First-principles data

Compound, Method, Remark, Conduction offset (film less substrate) [eV]
cubic PbTe(100)/cubic CaO(100) heterojunction, r2SCAN+rVV10 with HSE06 band edges, this method missed its lab check, -3.39
I-43d Bi4Si3O12(110) on P-3m1 TiS2(0001), r2SCAN+rVV10 with HSE06 band edges, this method missed its lab check, 2.02
tetragonal Bi2O2Se(103)/tetragonal InGaP2(100) [zincblende (110)] heterojunction, r2SCAN+rVV10 with HSE06 band edges, -, -1.58
I23 Bi12GeO20(110) on Ia-3 In2O3(110), r2SCAN+rVV10 with HSE06 band edges, this method missed its lab check, 1.62
cubic PbSe(100)/cubic AlAs(110) heterojunction, r2SCAN+rVV10 with HSE06 band edges, this method missed its lab check, -1.28
P-3m1 Er2O2Se(01-11) on P4/nmm BiOF(001), r2SCAN+rVV10 with HSE06 band edges, 4f levels left out; this method missed its lab check, 1.82
R-3m GeSb2Te4(0001) on Fm-3m MgS(100), r2SCAN+rVV10 with HSE06 band edges, this method missed its lab check, -2.43
cubic PbSe(110)/tetragonal Ba3SiO5(112) heterojunction, r2SCAN+rVV10 with HSE06 band edges, this method missed its lab check, -4.57
cubic CsPbCl3(110)/cubic La2Hf2O7(110) heterojunction, r2SCAN+rVV10 with HSE06 band edges, this method missed its lab check, -2.37
cubic PbSe(100)/cubic Sc2O3(100) heterojunction, r2SCAN+rVV10 with HSE06 band edges, this method missed its lab check, -2.50
I-43d Bi4Si3O12(110) on Pca21 ZrO2(110), r2SCAN+rVV10 with HSE06 band edges, this method missed its lab check, 0.63
cubic MgSe(100)/rhombohedral GeSb2Te4(0001) heterojunction, r2SCAN+rVV10 with HSE06 band edges, this method missed its lab check, 1.53
orthorhombic Ag2GeS3(100)/β-PbF2(111) heterojunction, r2SCAN+rVV10 with HSE06 band edges, this method missed its lab check, -2.07
C2/c Bi2Se3O10(100) on P42/mmc PtS(112), r2SCAN+rVV10 with HSE06 band edges, this method missed its lab check, 0.51
hexagonal CaAgAs(0001)/zircon-type CaCrO4(100) heterojunction, r2SCAN+rVV10 with HSE06 band edges, this method missed its lab check, 0.16
tetragonal TeO2(110)/cubic PbSe(111) heterojunction, r2SCAN+rVV10 with HSE06 band edges, this method missed its lab check, 1.24